When BiTlTe2 [R-3m] is calculated with r2SCAN+rVV10, the lowest optical vibration is 45 cm⁻¹, the highest vibration at Γ, with the longitudinal shift is 129 cm⁻¹ and the frequency of Tl in step with its own copies is 44 cm⁻¹.
When ICl3 [P-1] is calculated with r2SCAN+D4, the lowest optical vibration is 42 cm⁻¹, the highest vibration at Γ, with the longitudinal shift is 345 cm⁻¹, the total width of the hyperbolic ranges is 99 cm⁻¹ and the lowest polar vibration is 188 cm⁻¹.
When LaF3 [Pmmn] is calculated with r2SCAN meta-GGA, the lowest optical vibration is 91 cm⁻¹, the lowest polar vibration is 135 cm⁻¹ and the width of negative permittivity between 30 and 330 cm⁻¹ is 133 cm⁻¹.
We ran r2SCAN+rVV10 on PbBi2Po2Te2 [R-3m] and found that its lowest optical vibration is 30 cm⁻¹ and its highest vibration at Γ, with the longitudinal shift is 134 cm⁻¹.